First-principles data

* a-InGaZnO (In:Ga:Zn = 5:1:6), O atom (bonded to 1 In, 1 Ga and 1 Zn; 1.63 Å from the defect) at interstitial H (charge +1; as a hydroxyl; nearest metals Zn at 2.4 Å, Zn at 2.5 Å, In at 2.5 Å, Zn at 2.5 Å and Ga at 2.6 Å): r2SCAN (remark: such values missed their lab check; a learned potential made the glass) ¹⁷O C_Q 3.67 MHz, EFG asymmetry parameter η 0.54
* amorphous In-Ga oxide (In:Ga = 1:2), O atom (bonded to 1 In and 2 Ga; 3.88 Å from the defect) at interstitial H (charge +1; as a hydroxyl; nearest metals Ga at 2.5 Å, Ga at 2.6 Å, In at 2.7 Å, Ga at 2.7 Å and In at 2.9 Å): HSE06 on r2SCAN geometries (remark: such values missed their lab check; a learned potential made the glass; includes a lasting rearrangement of the glass) ¹⁷O C_Q 6.63 MHz
* amorphous InGaZnO4 (a-InGaZnO4), O atom (bonded to 1 In, 1 Ga and 2 Zn; 2.75 Å from the defect) at interstitial H (charge -1; as H on metal; nearest metals Ga at 1.6 Å, Zn at 2.0 Å, Ga at 2.8 Å, In at 3.0 Å and Ga at 3.3 Å): LAK on r2SCAN geometries (remark: such values missed their lab check; a learned potential made the glass; usually not the lowest form at this charge; includes a lasting rearrangement of the glass) ¹⁷O C_Q -2.40 MHz
* amorphous In-Ga-Zn oxide (In:Ga:Zn = 4:2:3), O atom (bonded to 3 In and 1 Zn at 2.16 to 2.32 Å), defect-free, quenched sample 5: HSE06 on r2SCAN geometries (remark: such values missed their lab check; a learned potential made the glass) ¹⁷O C_Q 3.96 MHz
* a-InGaZnO (In:Ga:Zn = 3:1:2), O atom (bonded to 3 In and 1 Ga at 1.88 to 2.29 Å), defect-free, quenched sample 5: r2SCAN with semicore states (remark: such values missed their lab check; a learned potential made the glass) ¹⁷O C_Q 1.79 MHz
* amorphous Ga-Zn oxide (Ga:Zn = 1:5), O atom (bonded to 1 Ga and 3 Zn; 2.62 Å from the defect) at an O vacancy holding one H (charge -1; as H on metal; the missing O was bonded to 4 Zn; nearest metals Zn at 1.4 Å, Zn at 1.6 Å, Zn at 1.8 Å, Zn at 2.2 Å and Zn at 3.6 Å): HSE06 on r2SCAN geometries (remark: such values missed their lab check; a learned potential made the glass; metals trap two of the electrons, and in HSE06 such forms are almost never as stable as charge +1) ¹⁷O C_Q -3.22 MHz
* amorphous Ga-Zn-O with Ga:Zn = 1:2, O atom (neighbours Ga at 1.85 Å (which has 4 O), Zn at 1.97 Å (3 O), Zn at 2.06 Å (3 O), Zn at 2.09 Å (5 O); 2.75 Å from the defect) at an O vacancy (charge 0; the missing O was bonded to 1 Ga and 2 Zn; nearest metals Ga at 1.5 Å, Zn at 1.6 Å, Zn at 2.0 Å, Ga at 3.1 Å and Zn at 3.6 Å): r2SCAN (remark: such values missed their lab check; a learned potential made the glass; the sign means little, as η is near 1) ¹⁷O C_Q 2.69 MHz, EFG asymmetry parameter η 0.96
* amorphous In-Ga-Zn oxide (In:Ga:Zn = 2:1:1), O atom (bonded to 2 In, 1 Ga and 1 Zn at 1.90 to 2.29 Å), defect-free, quenched sample 3: r2SCAN (remark: such values missed their lab check; a learned potential made the glass) ¹⁷O C_Q -2.99 MHz, EFG asymmetry parameter η 0.64
* amorphous In-Zn oxide (In:Zn = 1:5), O atom (bonded to 2 In and 2 Zn; 2.99 Å from the defect) at an O vacancy holding one H (charge -1; as H on metal; the missing O was bonded to 3 In; nearest metals In at 2.1 Å, In at 2.1 Å, In at 2.3 Å, In at 3.5 Å and Zn at 3.5 Å): r2SCAN (remark: such values missed their lab check; a learned potential made the glass; it may ionize in a larger cell; metals trap two of the electrons, and in HSE06 such forms are almost never as stable as charge +1) ¹⁷O C_Q 0.83 MHz, EFG asymmetry parameter η 0.75
* a-InGaZnO (In:Ga:Zn = 1:2:1), O atom (bonded to 1 In and 2 Ga; 3.71 Å from the defect) at an O vacancy holding one H (charge -1; as H on metal; the missing O was bonded to 1 In and 2 Ga; nearest metals Ga at 1.9 Å, In at 2.5 Å, Ga at 2.7 Å, In at 3.0 Å and In at 3.6 Å): r2SCAN (remark: such values missed their lab check; a learned potential made the glass; metals trap two of the electrons, and in HSE06 such forms are almost never as stable as charge +1; includes a lasting rearrangement of the glass) ¹⁷O C_Q 5.07 MHz, EFG asymmetry parameter η 0.55
* amorphous In-Ga-O with In:Ga = 3:1, O atom (bonded to 2 In and 1 Ga; 2.76 Å from the defect) at an O vacancy holding two H (charge +2; as one H on metal and a hydroxyl; the missing O was bonded to 1 In and 2 Ga; nearest metals Ga at 1.7 Å, Ga at 2.2 Å, In at 2.4 Å, In at 3.2 Å and Ga at 3.4 Å): LAK on r2SCAN geometries (remark: such values missed their lab check; a learned potential made the glass; includes a lasting rearrangement of the glass) ¹⁷O C_Q 4.28 MHz
* amorphous In-Zn-O with In:Zn = 1:1, O atom (bonded to 4 In; 3.98 Å from the defect) at interstitial H (charge +1; as a hydroxyl; nearest metals Zn at 2.3 Å, Zn at 2.5 Å, In at 2.6 Å, Zn at 2.9 Å and In at 2.9 Å): r2SCAN (remark: such values missed their lab check; a learned potential made the glass; the sign means little, as η is near 1) ¹⁷O C_Q -2.58 MHz, EFG asymmetry parameter η 0.90
* amorphous In-Ga-O with In:Ga = 1:1, O atom (bonded to 2 In and 1 Ga at 1.82 to 2.22 Å), defect-free, quenched sample 2: r2SCAN with semicore states (remark: such values missed their lab check; a learned potential made the glass) ¹⁷O C_Q 4.89 MHz
* amorphous In-Ga-Zn oxide (In:Ga:Zn = 2:2:1), O atom (bonded to 1 In, 2 Ga and 1 Zn; 4.00 Å from the defect) at interstitial H (charge -1; as H on metal; nearest metals Ga at 1.8 Å, Zn at 1.9 Å, In at 2.0 Å, Ga at 3.3 Å and Zn at 3.7 Å): LAK on r2SCAN geometries (remark: such values missed their lab check; a learned potential made the glass; usually not the lowest form at this charge) ¹⁷O C_Q 4.22 MHz
* amorphous In-Zn-O with In:Zn = 1:2, O atom (bonded to 1 In and 3 Zn; 3.14 Å from the defect) at an O vacancy (charge 0; the missing O was bonded to 1 In and 3 Zn; nearest metals In at 1.9 Å, Zn at 2.0 Å, Zn at 2.5 Å, Zn at 2.6 Å and Zn at 3.3 Å): HSE06 on r2SCAN geometries (remark: such values missed their lab check; a learned potential made the glass; the structure isn't a minimum in HSE06; includes a lasting rearrangement of the glass) ¹⁷O C_Q -2.28 MHz
* a-InGaZnO (In:Ga:Zn = 2:1:2), O atom (bonded to 1 In, 2 Ga and 1 Zn at 1.85 to 2.25 Å), defect-free, quenched sample 2: LAK on r2SCAN geometries (remark: such values missed their lab check; a learned potential made the glass) ¹⁷O C_Q 2.76 MHz
* a-InGaZnO (In:Ga:Zn = 3:1:1), O atom (bonded to 2 In and 2 Zn; 2.54 Å from the defect) at an O vacancy (charge 0; the missing O was bonded to 2 In and 1 Zn; nearest metals In at 1.3 Å, In at 2.2 Å, Zn at 2.8 Å, Ga at 3.2 Å and In at 3.5 Å): r2SCAN (remark: such values missed their lab check; a learned potential made the glass; includes a lasting rearrangement of the glass; the sign means little, as η is near 1) ¹⁷O C_Q 3.55 MHz, EFG asymmetry parameter η 0.96
* amorphous In-Ga-Zn oxide (In:Ga:Zn = 2:3:1), O atom (bonded to 1 In and 2 Ga; 3.33 Å from the defect) at interstitial H (charge -1; as H on metal; nearest metals Zn at 1.6 Å, Ga at 2.6 Å, Ga at 2.7 Å, Ga at 3.1 Å and Ga at 3.1 Å): HSE06 on r2SCAN geometries (remark: such values missed their lab check; a learned potential made the glass; usually not the lowest form at this charge) ¹⁷O C_Q 4.90 MHz
* a-InGaZnO (In:Ga:Zn = 1:4:1), O atom (bonded to 4 Ga; 3.99 Å from the defect) at interstitial H (charge +1; as a hydroxyl; nearest metals Ga at 2.3 Å, Zn at 2.5 Å, Ga at 2.5 Å, Ga at 2.5 Å and Zn at 2.8 Å): LAK on r2SCAN geometries (remark: such values missed their lab check; a learned potential made the glass) ¹⁷O C_Q -2.81 MHz